Calculated properties

pristine AlN (10-10) facet, surface Al atom (bonded to 3 N, and to Cl of the adsorbate; level with the adsorbate-free surface's top heavy atom; Al-N 1.79 to 1.92 Å, Al-adsorbate Cl 2.51 Å) beside reacted AlCl3 (split into AlCl2 (on Al and N) and Cl (on Al)), coverage 1.08 per nm² by PBEsol ΔSCF on r²SCAN+rVV10 geometries (remark: its lab check passed, but had no case like this; other products may be lower) => core-level Al 2p3/2 binding-energy shift (relative to the substrate's own line) 0.69 eV
bare TiN(100), Al atom (bonded to O and 2 C, and to N of the surface) of intact adsorbed AlMe2(OiPr), coverage 0.86 per nm² by r²SCAN ΔSCF on r²SCAN+rVV10 geometries (remark: not checked against measurements; the hole is probably overscreened in this small cell) => core-level Al 2p3/2 binding-energy shift (relative to Al bonded to O and 2 C in gaseous AlMe2(OiPr), after adding the adsorbate-free surface's work function) -2.85 eV, final-state (screening) part of the Al 2p3/2 shift (relative to Al bonded to O and 2 C in gaseous AlMe2(OiPr), after adding the adsorbate-free surface's work function) -2.24 eV
amorphous Al2O3 surface with OH at an areal density of 7.2 nm⁻², Al atom (bonded to 3 N, and to O of the surface) of intact adsorbed Al(NMe2)3, coverage 0.90 per nm² by PBEsol ΔSCF on r²SCAN+rVV10 geometries (remark: its lab check passed, but had no case like this; one small patch, and a learned potential made the glass; the surface is metastable, as it has a lower form; at best metastable, as a reacted form is lower; a bond of the surface opens) => core-level Al 2p3/2 binding-energy shift (relative to the substrate's own line) -0.28 eV
bare NiSi(010), in the setting Pnma, whose b is the shortest axis, Al atom (in C3H10AlN; bonded to H and N, and to Ni and Si of the surface) of reacted AlH3(NMe3) (split into C3H11AlN (on Ni and Si) and H (on Si)), coverage 0.89 per nm² by r²SCAN ΔSCF on r²SCAN+rVV10 geometries (remark: not checked against measurements; the thin slab distorts; the surface is metastable, as it has a lower form; other products may be lower) => core-level Al 2p3/2 binding-energy shift (relative to Al bonded to 3 H and N in gaseous AlH3(NMe3), after adding the adsorbate-free surface's work function) -0.16 eV, initial-state part of the Al 2p3/2 shift (relative to Al bonded to 3 H and N in gaseous AlH3(NMe3), after adding the adsorbate-free surface's work function) 3.07 eV, final-state (screening) part of the Al 2p3/2 shift (relative to Al bonded to 3 H and N in gaseous AlH3(NMe3), after adding the adsorbate-free surface's work function) -3.23 eV
pristine RuAl (110) facet, Al atom (in C2H6Al; bonded to 2 C, and to 2 Ru of the surface) of reacted AlMe2Cl (split into C2H6Al (on Ru) and Cl (on Al and Ru)), coverage 1.00 per nm² by r²SCAN ΔSCF on r²SCAN+rVV10 geometries (remark: its lab check passed, but had no case like this; other products may be lower) => core-level Al 2p3/2 binding-energy shift (relative to the substrate's own line) 0.97 eV, initial-state part of the Al 2p3/2 shift (relative to the substrate's own line) 0.80 eV, final-state (screening) part of the Al 2p3/2 shift (relative to the substrate's own line) 0.17 eV
amorphous InGaZnO4 surface with OH at an areal density of 6.9 nm⁻², Al atom (bonded to 2 C and Cl, and to O of the surface) of intact adsorbed AlMe2Cl, coverage 0.86 per nm² by PBEsol ΔSCF on r²SCAN+rVV10 geometries (remark: not checked against measurements; one small patch, and a learned potential made the glass; the surface is metastable, as it has a lower form; a bond of the surface opens) => core-level Al 2p3/2 binding-energy shift (relative to Al bonded to 2 C and Cl in gaseous AlMe2Cl) -2.22 eV
bare NiAl(110), surface Al atom (bonded to 6 Ni and 3 Al, and to F of the adsorbate; 0.1 Å above the adsorbate-free surface's top heavy atom) beside reacted WF6 (split into F5W (on Al and Ni) and F (on Al)), coverage 1.08 per nm² by RPBE ΔSCF on r²SCAN+rVV10 geometries (remark: its lab check passed, but had no case like this; other products may be lower) => core-level Al 2p3/2 binding-energy shift (relative to the substrate's own line) 0.49 eV
Ru(0001), with a quarter layer of O in hcp hollows (2×2), Al atom (bonded to 2 C, and to O and Ru of the surface) of intact adsorbed AlHMe2, coverage 0.99 per nm² by RPBE ΔSCF on r²SCAN+rVV10 geometries (remark: not checked against measurements; partly dissociated, with a bond stretched by over 18%; at best metastable, as a reacted form is lower) => core-level Al 2p3/2 binding-energy shift (relative to Al bonded to H and 2 C in gaseous AlHMe2, after adding the adsorbate-free surface's work function) -2.07 eV
amorphous SiO2 surface with OH at an areal density of 4.1 nm⁻², Al atom (in C4H10AlO; bonded to O and C, and to O of the surface) of reacted AlMe2(OiPr) (split into C4H10AlO (on O) and CH3 (on Si)), coverage 0.69 per nm² by r²SCAN ΔSCF on r²SCAN+rVV10 geometries (remark: not checked against measurements; one small patch, and a learned potential made the glass; the surface is metastable, as it has a lower form; other products may be lower) => core-level Al 2p3/2 binding-energy shift (relative to Al bonded to O and 2 C in gaseous AlMe2(OiPr)) 0.85 eV, initial-state part of the Al 2p3/2 shift (relative to Al bonded to O and 2 C in gaseous AlMe2(OiPr)) 1.52 eV, final-state (screening) part of the Al 2p3/2 shift (relative to Al bonded to O and 2 C in gaseous AlMe2(OiPr)) -0.67 eV